Simulation summary

4H-SiC, chromium on the silicon site (CrSi), Wyckoff 2b site, 4-fold coordinated by C, mean neighbour distance 1.89 Å by DD-RSH-CAM (remark: less sure for a partly filled d or f shell; a charge may not be stable; this method missed its lab check) => (1-/2-) level relative to the valence band maximum 3.11 eV, (1-/2-) level's depth below the conduction band minimum 0.23 eV; vs measured: SiC (4H, P63mc): defect level below the conduction band 0.15 eV (for Cr, double acceptor, (-/2-) charge transition, hexagonal site, 51Cr implanted, DLTS)
theta-Al2O3 (C2/m), vacancy-nitrogen pair (VO–NO), ground-state structure at each charge state q by DFT (r2SCAN) (remark: its two charges lie on unlike sites or axes; not checked against measurements) => (1+/1-) level relative to the valence band maximum 3.11 eV, pressure coefficient of the (+1/-1) charge transition level with respect to the valence band edge -5 meV/GPa, rate of change with pressure of EC − ET for the (+1/-1) level 50 meV/GPa
orthorhombic Ta3N5, chromium on the tantalum site (CrTa), site 8f (6 × N, mean bond length 2.09 Å) by r²SCAN with HSE06 band edges (remark: less sure for a partly filled d or f shell; a charge may not be stable; this method missed its lab check) => (1+/0) level relative to the valence band maximum 0.77 eV, donor ionization energy (1+/0) 1.50 eV, acceptor ionization energy (0/1-) 0.99 eV, (0/1-) level's depth below the conduction band minimum 1.28 eV
β-Si3N4 (P63/m), interstitial N, net spin 1 μB at charge 0 and 0 μB at charge -1, in a metastable form at charge -1 by DD-r²SCAN => acceptor ionization energy (0/1-) 3.45 eV, (0/1-) level's depth below the conduction band minimum 3.50 eV
ZrO2 (Pca21), Cr on Zr's site by r²SCAN with HSE06 band edges (remark: less sure for a partly filled d or f shell; the host's gap may be too narrow; this method missed its lab check) => (2+/1+) level relative to the valence band maximum 0.96 eV, (2+/1+) level's depth below the conduction band minimum 4.54 eV, (1+/0) level relative to the valence band maximum 1.52 eV, donor ionization energy (1+/0) 3.98 eV, acceptor ionization energy (0/1-) 2.08 eV, (0/1-) level's depth below the conduction band minimum 3.42 eV
α-quartz SiO2, bismuth on the silicon site (BiSi), ground-state structure at each charge state q by DFT (r2SCAN) (remark: a doubtful state; not checked against measurements) => acceptor ionization energy (0/1-) 2.50 eV, pressure coefficient of the (0/-1) charge transition level with respect to the valence band edge 70 meV/GPa, rate of change with pressure of EC − ET for the (0/-1) level 23 meV/GPa
sinoite (Si2ON2), interstitial arsenic atom (As_i) by r²SCAN with HSE06 band edges (remark: a lower state may be missing; an unsure finite-size correction; the host's gap may be too narrow) => (3+/2+) level relative to the valence band maximum 0.41 eV, (3+/2+) level's depth below the conduction band minimum 6.20 eV, (2+/1+) level relative to the valence band maximum 1.76 eV, (2+/1+) level's depth below the conduction band minimum 4.86 eV, (1-/3-) level relative to the valence band maximum 4.90 eV, (1-/3-) level's depth below the conduction band minimum 1.72 eV
InGaZnO4 (P2/m), Mn on Ga's site, with its cations ordered, net spin 4 μB at charge 0 and 5 μB at charge -1 by DD-r²SCAN => acceptor ionization energy (0/1-) 3.24 eV, (0/1-) level's depth below the conduction band minimum 0.84 eV
interstitial La in H-free amorphous SiOC at 9% C, cell average, taking the minimum-energy configuration from each cell by DD-PBE0 on r²SCAN geometries (remark: not checked against measurements; the glass is a bond-switching model) => (1+/0) level relative to the valence band maximum 5.78 eV
HfSiO4 (I41/amd), vacancy of Hf next to interstitial H, in its lowest form at each charge by DFT (r2SCAN) (remark: not checked against measurements) => (1-/3-) level relative to the valence band maximum 0.98 eV, pressure coefficient of the (-1/-3) charge transition level with respect to the valence band edge 15 meV/GPa, rate of change with pressure of EC − ET for the (-1/-3) level 9 meV/GPa
zinc-blende Ge0.5Si0.5 (F-43m), barium on the silicon site (BaSi) by hybrid DFT (HSE06) (remark: a charge may not be stable; not converged with the cell's size) => (1-/2-) level relative to the valence band maximum 0.96 eV, (1-/2-) level's depth below the conduction band minimum 0.14 eV
Cr interstitial impurity inside a free-standing trigonal-prismatic (2H) MoTe2 monolayer by hybrid DFT (HSE06) (remark: the defect holds the carrier little better than the perfect sheet does; such values missed their lab check) => (1-/2-) level relative to the valence band maximum 1.78 eV, (1-/2-) level's depth below the conduction band minimum -0.21 eV, vacuum-referenced (-1/-2) charge transition level -3.43 eV
Ag substituting for Mo in free-standing monolayer 2H-MoS2 by rev-vdW-DF2 (remark: such values missed their lab check) => (1-/2-) level relative to the valence band maximum 2.14 eV, (1-/2-) level's depth below the conduction band minimum -0.41 eV, vacuum-referenced (-1/-2) charge transition level -4.02 eV
o-HfO2 (Pca21), titanium on the hafnium site (TiHf), net spin moment: 2 μB for charge +2, 1 μB for charge +1 by DD-r²SCAN (remark: the same atoms are lower as another defect; the host itself traps this carrier about as well) => (2+/1+) level relative to the valence band maximum 0.86 eV, (2+/1+) level's depth below the conduction band minimum 6.02 eV
Si, interstitial copper atom (Cu_i), ground-state structure at each charge state q by DFT (r2SCAN) => (1+/0) level relative to the valence band maximum 0.66 eV, pressure coefficient of the (+1/0) charge transition level with respect to the valence band edge -9 meV/GPa, rate of change with pressure of EC − ET for the (+1/0) level -9 meV/GPa; vs measured: Si (Fd-3m): defect level below the conduction band 0.15 eV (for Cu, donor, interstitial Cu)
beta-Ga2O3 (C2/m), arsenic on the oxygen site (AsO), ground-state structure at each charge state q by DD-r²SCAN (remark: its two charges lie on unlike sites or axes; not checked against measurements) => (1+/1-) level relative to the valence band maximum 3.77 eV, pressure coefficient of the (+1/-1) charge transition level with respect to the valence band edge 2 meV/GPa, rate of change with pressure of EC − ET for the (+1/-1) level 42 meV/GPa
BN (F-43m), lanthanum on the boron site (LaB) by r²SCAN with HSE06 band edges (remark: not converged with the cell's size; less sure for a partly filled d or f shell; an unsure finite-size correction; the host's gap may be too narrow) => (2+/1+) level relative to the valence band maximum 0.58 eV, (2+/1+) level's depth below the conduction band minimum 5.21 eV
Ru interstitial in a-SiOCN with 11% H, cell average, taking the minimum-energy configuration from each cell by DFT (r2SCAN) (remark: not checked against measurements; the glass is a bond-switching model) => (2+/1+) level relative to the valence band maximum 0.25 eV, (1+/0) level relative to the valence band maximum 1.20 eV, acceptor ionization energy (0/1-) 2.79 eV
YAG (Y3Al5O12), molybdenum on the yttrium site (MoY) by G0W0@r²SCAN + r²SCAN relaxation energies (remark: less sure for a partly filled d or f shell; an unsure finite-size correction; the host's gap may be too narrow; not converged with the cell's size; not checked against measurements) => (3+/2+) level relative to the valence band maximum 1.09 eV
an extra Al atom in amorphous Zn2SiO4, mean over cells' lowest sites by DD-PBE0 on r²SCAN geometries (remark: not checked against measurements; a learned potential made the glass; a charge between them is left out, as it didn't stay on the guest) => (3+/1+) level relative to the valence band maximum 4.09 eV
GaN, vacancy-boron pair (VGa–BGa), total magnetic moment 1 μB for q = +2 and 0 μB for q = +1, metastable configuration at q = +1 by hybrid DFT (HSE06) (remark: the same atoms are lower as another defect; the spin is unsure; may be a broken-symmetry spin state) => (2+/1+) level relative to the valence band maximum 0.56 eV, (2+/1+) level's depth below the conduction band minimum 2.65 eV
ordered Hf0.5Zr0.5O2 (Pc), cobalt on the hafnium site (CoHf), net spin moment: 4 μB for charge -1, 3 μB for charge -2 by hybrid DFT (HSE06) => (1-/2-) level relative to the valence band maximum 1.98 eV, (1-/2-) level's depth below the conduction band minimum 3.64 eV
substitutional defect Ge_Sn in an unsupported 1T-SnSe2 sheet one monolayer thick by dielectric-dependent range-separated hybrid r²SCAN (remark: one charge is never the lowest in HSE06 (negative U); such values missed their lab check) => (2+/1+) level relative to the valence band maximum 0.88 eV, (2+/1+) level's depth below the conduction band minimum 1.48 eV, vacuum-referenced (+2/+1) charge transition level -6.16 eV
wurtzite CdS, interstitial nitrogen atom (N_i) by hybrid DFT (HSE06) (remark: a lower state may be missing; a charge may not be stable; this method missed its lab check) => (2+/1+) level relative to the valence band maximum 0.09 eV, (2+/1+) level's depth below the conduction band minimum 2.13 eV
W_Se defect in freestanding single-layer 2H-WSe2 at +4% biaxial strain by rev-vdW-DF2 (remark: such values missed their lab check) => acceptor ionization energy (0/1-) 1.15 eV, (0/1-) level's depth below the conduction band minimum -0.06 eV, vacuum-referenced (0/-1) charge transition level -4.27 eV
S_W defect in freestanding single-layer 2H-WS2 at +4% biaxial strain by r²SCAN+rVV10 (remark: such values missed their lab check) => (1+/0) level relative to the valence band maximum -0.43 eV, donor ionization energy (1+/0) 1.44 eV, vacuum-referenced (+1/0) charge transition level -6.12 eV, acceptor ionization energy (0/1-) 1.12 eV, (0/1-) level's depth below the conduction band minimum -0.11 eV, vacuum-referenced (0/-1) charge transition level -4.57 eV
wurtzite AlN (P63mc), Y on Al's site next to a vacancy of Al, net spin 2 μB at charge -1 and 1 μB at charge -2, in a metastable form at charge -2 by DFT (r2SCAN) (remark: this method missed its lab check) => (1-/2-) level relative to the valence band maximum 1.98 eV, (1-/2-) level's depth below the conduction band minimum 2.93 eV